Simulation summary

When an isolated pair of neutral Nb and Bi atoms (lowest electronic state found, spin-unrestricted) is calculated with scalar-relativistic Hartree-Fock (remark: unlike r2SCAN's), the net number of unpaired spins (1.4 Å apart) is 4 and the net number of unpaired spins (2 Å apart) is 4. We ran r²SCAN on an O atom (bonded to 2 In, 1 Ga and 1 Zn at 1.92 to 2.33 Å) in a-InGaZnO (In:Ga:Zn = 2:1:1) (defect-free, quenched sample 6) (remark: such values missed their lab check; a learned potential made the glass) and found that its quadrupole coupling C_Q of ¹⁷O is 2.63 MHz and its field-gradient asymmetry η is 0.50. When Rh_W at the (112) CTB in W (space group Im-3m) is calculated with r²SCAN, the Bader charge of Rh (on the site nearest the fault plane) is -0.84 e, the distance from Rh to its nearest atom (on the site nearest the fault plane) is 2.747 Å, the Bader charge of Rh (far from the fault) is -0.85 e, the distance from Rh to its nearest atom (far from the fault) is 2.767 Å and the relaxation volume (far from the fault) is -1.6 Å³. We ran RPBE at r2SCAN's lattice on H in an interstitial position (H_i) in cubic Sc2O3 (charge +1, C1 symmetry) and found that its bond length H-O (at the defect) is 1.008 Å and its distance H···O (to the nearest acceptor that the defect's H faces) is 1.661 Å.